Mo3Ni2N (P4_132), neutral Ni vacancy defect, 24-atom supercell by HISS (remark: doubtful: the average over energy may be far from the value at the Fermi level itself, and can even change the other way) → density of states N(E) averaged over approximately E_F ± 0.4 eV 0.421 states/eV per atom
LaNi2SnP (P4/nmm), (100) surface, 4.3 Å film by DFT-LDA → workfunction 4.10 eV
Ca6SeTe5 (C2/m), substitutional Bi on the Te site (site 1 of 3), substitution level 1/20 by r2SCAN meta-GGA → lattice constant a 7.754 Å, lattice constant b 13.32 Å, c-axis lattice parameter 7.749 Å, mean distance between the dopant and its 6 nearest neighbours 3.232 Å, relative variation of the volume per atom 0.346 %
YAgCuIn (F-43m), neutral antisite Cu on the Y sublattice, 32-atom supercell by r2SCAN meta-GGA → average outward displacement of the defect's nearest neighbors -0.395 Å, maximum host-atom displacement 0.408 Å
Ti2GaC MAX phase, substitutional Mn on the Ga site, substitution level 1/8 by r2SCAN+rVV10 → density of states N(E) averaged over approximately E_F ± 0.4 eV 0.425 states/eV per atom, degree of spin polarisation around E_F 4.80 %, total spin moment m_s of the cell 3.697 Bohr magnetons, highest spin moment of any atom 4.137 Bohr magnetons
Ba2VN3 (Cmcm), neutral Ba vacancy defect, 36-atom host supercell, chemical potentials taken from the elemental phases by GGA-PBEsol → defect formation energy 4.64 eV
YTaN2O (Pmc2_1) by GGA-PBEsol → VRH shear modulus G 109.3 GPa, Hill Young's modulus E_H 280.7 GPa, Poisson's ratio from the Hill-averaged bulk and shear moduli 0.284, v_L (polycrystal) 6.502 km s⁻¹, aggregate shear-wave velocity V_S 3.569 km s⁻¹
Y3NiZn2Al3 (P-62m) by SevenNet-0 (machine-learned potential) (remark: without LO-TO splitting) → highest phonon wavenumber at q = 0 (without LO–TO splitting) 290 cm^-1
IrCo4 (I4/mmm), (101)-oriented surface, 7.6 Å slab by GGA-PBEsol → density of states N(E) averaged over approximately E_F ± 0.2 eV 1.349 states/eV per atom, degree of spin polarisation around E_F -45.91 %, highest spin moment of any atom 1.885 Bohr magnetons
Ta2Mo3 (R-3m), neutral antisite Ta on the Mo sublattice (next to 4 Mo and 4 Ta), 35-atom supercell by GGA-PBEsol → density of states N(E) averaged over approximately E_F ± 0.4 eV 0.525 states/eV per atom
Ti3TaIn2 (P4/mmm), (110)-oriented surface, 4.6 Å slab by HSE06 hybrid DFT → calculated E_gap 0.00 eV
MgZn5S3Te3 (P3m1), neutral Zn vacancy defect (site 1 of 5), 36-atom supercell by vdW-DF-cx (remark: doubtful) → total spin moment m_s of the cell 0.244 Bohr magnetons, highest spin moment of any atom 0.063 Bohr magnetons
PuRh3 (Pm-3m), (111) surface, 6.8 Å film by MACE-MPA-0 (machine-learned potential) → E_surf 1.53 J m⁻²
Hf2Mn3Fe (R-3m), neutral antisite Mn on the Hf sublattice, 24-atom supercell by r2SCAN meta-GGA → degree of spin polarisation around E_F 22.18 %, total spin moment m_s of the cell 24.76 Bohr magnetons, highest spin moment of any atom 3.522 Bohr magnetons
TiNb3C2P2 (P3m1), (11-20)-oriented surface, 6.5 Å slab by GGA-PBEsol → density of states N(E) averaged over approximately E_F ± 0.2 eV 0.598 states/eV per atom
H6SeSBr2 (R3m) by HSE06+BSE → lowest direct exciton binding energy 0.758 eV, photon energy of the first optically allowed exciton resonance 4.857 eV, n(589 nm) with excitonic effects 2.232
Ga2Al3AsSb4 (P1) by HSE06 hybrid DFT → calculated largest spacing between adjacent energy levels near the Fermi level 1.109 eV, calculated energy of the lowest unoccupied state relative to the highest occupied state 1.109 eV
CaMg8Rh4 (C2/m), neutral antisite Mg on the Rh sublattice, 26-atom supercell by optB88-vdW → density of states N(E) averaged over approximately E_F ± 0.4 eV 0.468 states/eV per atom
KAg2VO4 (I-42m), (100)-oriented surface, 8.7 Å slab by PET-MAD-S 1.6+D3(BJ) (machine-learned potential) → E_surf 0.54 J m⁻²
NiCu3Al6 (P3m1) by GGA-PBEsol → E_f -0.31 eV/atom
Y2Nb2C3 (C2/m), (001)-oriented surface, 10.9 Å slab by GGA-PBEsol → E_surf 1.83 J m⁻²
Ag2Al (P4/nmm), (100)-oriented surface, 7.1 Å slab by MS-PBEl → workfunction 3.84 eV
BaMnS2O8 (R-3), H substituting for O (3-fold site), 1 in 32 by r2SCAN+rVV10 → total spin moment m_s of the cell 19 Bohr magnetons, highest spin moment of any atom 4.449 Bohr magnetons
Ba2HgSbBi (Cmc2_1), (100)-oriented surface, 4.9 Å slab by HISS → electron affinity 1.52 eV
ferroelectric cesium dihydrogen arsenate by TPSS (remark: doubtful) → directional harmonic mean hole mass ⟨1/m_h*⟩⁻¹ 6.713 m₀
La2NiCuGe2 (P-6m2), (11-20)-oriented surface, 6.2 Å slab by r2SCAN meta-GGA → mean nearest-neighbour (NN) spacing 2.569 Å, slab thickness between the outermost nuclei 4.390 Å, minimum nearest-neighbour distance 2.331 Å
InGaSSe (Pmn21), (100) surface, 7.8 Å film by HISS → calculated E_gap 1.79 eV
MgLaCu2Ga2 (P-3m1) by SG4 → density of states N(E) averaged over approximately E_F ± 0.2 eV 0.593 states/eV per atom
Ti5WGe2Si2 (Cmmm) by rev-vdW-DF2 → density of states N(E) averaged over approximately E_F ± 0.2 eV 0.773 states/eV per atom
MgY2MnB (P4/mmm) by r2SCAN meta-GGA → Debye temperature Θ_D from the average sound velocity 414.4 K
In4Ga2As5Sb (P1), neutral As vacancy (site 1 of 5), 24-atom cell, from the pure elements by r2SCAN meta-GGA → defect formation energy 2.68 eV
Sr3ScIn12 (P4/mmm), neutral In vacancy defect (site 5 of 5), 32-atom supercell by r2SCAN meta-GGA → density of states N(E) averaged over approximately E_F ± 0.4 eV 0.497 states/eV per atom